DFT results

We ran r²SCAN+rVV10 on the reaction P-O + HF → P-F + H-O of one molecule with one P-O bond in amorphous phosphosilicate with a 1:8 phosphorus-to-silicon atom ratio (represented by Si₃₂P₄O₇₄) (before reaction, molecule adjacent to a single bond of length 1.58 Å selected for low TS energy, target P bound to 4 O, departing O bound to 2 P with a bond angle of 132°) (remark: the glass is a bond-switching model; other bonds change too; the molecule is no longer intact at the start) and found that its Bader effective charge of the P being attacked is 3.80 e, its partial charge (Bader) on the leaving O is -1.53 e, its atoms-in-molecules (AIM) net charge of the molecule's fluorine is -0.82 e and its partial charge (Bader) on the transferred H is 0.69 e.
When the reaction P=O + H2O → P(OH)-OH of one molecule with one P=O bond in BPSG (Si₂₈B₆P₄O₇₅ model, Si:B:P = 14:3:2) (at one 1.46 Å bond picked for a low transition state, with the attacked P bonded to 4 O, and the double bond's O to 1 P, with the molecule beside it, before it reacts) is calculated with r²SCAN+rVV10 (remark: the glass is a bond-switching model), the Bader effective charge of the P being attacked is 3.75 e, the Bader atomic charge of O in the double bond is -1.47 e, the atoms-in-molecules (AIM) net charge of the molecule's oxygen is -1.31 e and the partial charge (Bader) on the transferred H is 0.68 e.